First-principles data

| Formula | Symmetry | Case | Method | Remark | Result |
|---|---|---|---|---|---|
| trigonal Se(10-10) on top of tetragonal BiOF(001) | - | - | r2SCAN+rVV10 with HSE06 band edges | this method missed its lab check | conduction offset (film less substrate) -0.65 eV |
| BaSrAuSi3 | Fmmm, orthorhombic | 197Au Mössbauer spectroscopy | r2SCAN | - | quadrupole splitting (Au) 4.54 mm/s; field gradient Vzz (Au) 42.8 ×10²¹ V/m²; field gradient's asymmetry (Au) 0.03 |
| Ca2AuSn | Amm2, orthorhombic | - | r2SCAN | - | field gradient Vzz (Au) 38.1 ×10²¹ V/m²; field gradient's asymmetry (Au) 0.00; quadrupole coupling size (Au) 503 MHz; highest NQR line (Au) 252 MHz |
| tetragonal AgAlS2(101) on top of tetragonal ZnSiAs2(101) | - | - | HSE06 | this method missed its lab check | conduction offset (film less substrate) 0.48 eV |